First-principles data

formula  symmetry  case  functional  enthalpy relative to the P41212 phase [meV/atom]
SiO2 (silicon dioxide)  P6_222  external pressure of 4 GPa  BKS (force field)  -13.31